Calculated properties

Compound & Space group & System & Theory & Remark & Net magnetic moment [μB per atom] \\
\hline
chromium oxybromide (CrOBr) & Pmmn & - & r2SCAN+rVV10 & - & 1.00 \\
IrCo2Al(010) surface & Immm & 4.1 Å film & DFT-PBE & - & 0.81 \\
iron monosilicide (FeSi) & - & slab cut parallel to the (10-10) plane, about 7 Å thick, with Pb for the outermost Si & DFT (LDA) & - & 0.56 \\
FeCoSi2(100) surface & P21 & 4.4 Å film & DFT-PBEsol & - & 0.50 \\
Pd2Ni3 & C2/m & - & DFT (LDA) & - & 0.51 \\
Co3NiGe2 & Pm & - & DFT-PBEsol & - & 0.26 \\
LiLa2RuO6(010) surface & P21/c & 11.6 Å film & DFT-PBE & not the ground state & 0.30 \\
CoS2 & Pa-3 & (001) surface, 8.1 Å film & DFT-PBE & - & 0.07 \\
bcc iron(001) surface & - & 7.0 Å film & DFT-PBEsol & - & 2.52 \\
CoPt2Ni2 & Imm2 & (010) surface, 3.6 Å film & DFT-r2SCAN & - & 0.94 \\
MnO & - & (001) film, about 11 Å thick, with Ni for the outermost Mn & DFT-PBEsol & - & 1.61 \\
BaCoMnGe2(010) surface & Fdd2 & 8.0 Å film & DFT-PBE & doubtful & 0.58 \\